DFT results

At the PET-MAD-S 1.6 (machine-learned potential) level, In₂PAs in No. 156 shows an energy relative to the P3̄m1 ordering with 12% unlike pairs of 0.603 meV per atom.
At the SCAN level, Zn₃SiSe₂F₆ in No. 164 shows a calculated direct band gap of 3.525 eV.
According to HSE06, a freestanding sheet of Si₅P (remark: doubtful: this k-mesh is coarse for a metal) has a work function Φ of 4.21 eV.
At the PBEsol+DMFT level, MoB3 in R-3m shows a calculated energy band gap of 0.00 eV.
At the r2SCAN level, Rb₂Ag₂HfTe₄ in No. 12 shows a formation energy per atom of -0.86 eV per atom.
According to r2SCAN, In₃GaP₄ in No. 38 ((001) biaxial strain, ε = +2.25%) has an electron band mass of 0.08 m0.
At the HSE06 level, Pt₂CuAgGa₄ in No. 6 shows a calculated energy band gap of 0.00 eV.
According to r2SCAN, NbReSe₄ in No. 6 has a harmonic mean of the directional hole effective masses of 1.019 m0.
At the MS1 level, Ni₈Ge in No. 139 shows a net spin moment of 0.49 μ_B/atom.
As measured, GaSb (F-43m) has a band gap of 0.68 eV (300 K). According to r2SCAN, GaSb has a calculated energy band gap of 0.39 eV.
According to LDA, Zn2Hg2SSe3 in P3m1 has a formation energy per atom of -0.44 eV per atom.
According to DD-r2SCANH, reidite (ZrSiO4) in I41/a has a calculated direct band gap of 6.986 eV and a median of the energy distribution of optical transitions of 12.29 eV.
At the PET-OMat-S (machine-learned potential) level, KReBr6 in R-3 shows a second-order elastic constant C44 of 3.30 GPa, a νH of 0.331, a speed of sound (longitudinal, polycrystalline) of 1.664 km s⁻¹, a speed of sound (shear waves, polycrystal) of 0.837 km s⁻¹ and a Debye temperature derived from elastic moduli of 84.60 K.
At the HSE06+D3(BJ) level, C20H12F2N4O4 in C2/c (+1% biaxial strain in the (100) plane) (remark: doubtful) shows an electron band mass of 9.07 m0.
At the HSEsol level, NpGa₃ in No. 123 (uniaxial [110] strain of +0.75%) (remark: not the ground state) shows a calculated energy band gap of 0.00 eV.
At the rev-vdW-DF2 level, Li₂MgZnN₂ in No. 160 (remark: doubtful: it includes the strain energy of another functional's geometry) shows a formation energy per atom of -0.57 eV per atom.
At the HSE06 level, tetragonal rutile VO₂ ([001], [100] shear strain component = +4.5%) shows a tangential stress of 6.387 GPa.
At the PBEsol level, monoclinic Cu2GeS3 in Cc (-2% biaxial strain in the (100) plane) (remark: doubtful: two programs disagree under PBEsol) shows an elastic strain energy of 8.019 meV per atom.
At the MS1 level, NbAsO₅ in No. 129 shows an average volume per atom of 13.4 Å³/atom.
At the HSE06 level, BaSr₂Li₄ in No. 71 (remark: doubtful: it relaxed to a cell whose proportions differ from the given one's by over 8%) shows a density of states within about 0.2 eV of the Fermi energy of 0.682 states/eV per atom.
According to HSE06, LaHgPb in No. 186 has a second-order elastic constant C33 of 68.42 GPa, a second-order elastic constant C44 of 30.99 GPa, a νH of 0.334, a speed of sound (longitudinal, polycrystalline) of 2.708 km s⁻¹, a speed of sound (shear waves, polycrystal) of 1.351 km s⁻¹ and a Debye temperature derived from elastic moduli of 147.0 K.
At the PBEsol level, GdNi₂P₂ in No. 139 (uniaxial [100] strain of +1.6%) shows a net spin moment of 1.38 μ_B/atom.
According to r2SCAN, BaAuLiGe₂ in No. 119 has an average volume per atom of 22.3 Å³/atom.
According to r2SCAN+SOC, VZrInAl in P4mm (remark: doubtful) has an average Fermi velocity of 3.271 10⁵ m/s.
At the r2SCAN level, Pt₅Sn₂ in No. 123 (+2% axial strain along [110] at fixed cross-section) shows a density of states within about 0.2 eV of the Fermi energy of 0.204 states/eV per atom, an elastic strain energy of 6.244 meV per atom and a uniaxial stress (+ tensile, − compressive) of 5.375 GPa.
According to optB86b-vdW, SnSeTe in I212121 has a calculated direct band gap of 1.206 eV.
At the WC level, CoB in No. 187 shows a density of states within about 0.2 eV of the Fermi energy of 0.427 states/eV per atom and an average Fermi velocity of 2.217 10⁵ m/s.
According to MACE-MPA-0 (machine-learned potential), Cu₄ZrSnO₆ in No. 8 has a K0 of 87 GPa.
According to r2SCAN, K2HgSiTe4 in I-42m has a formation energy per atom of -0.65 eV per atom.
At the MACE-MPA-0 (machine-learned potential) level, FeIr₄Al₃ in No. 123 shows a frequency of the lowest Γ-point optical mode (negative values denote imaginary frequencies) of 96.59 cm⁻¹.
According to MS-B86bl, TiMo₃Si₈ in No. 6 has a density of states within about 0.4 eV of the Fermi energy of 0.333 states/eV per atom.
According to r2SCAN+rVV10, W₂TaSe₄Te₂ in No. 156 has an average volume per atom of 23.2 Å³/atom.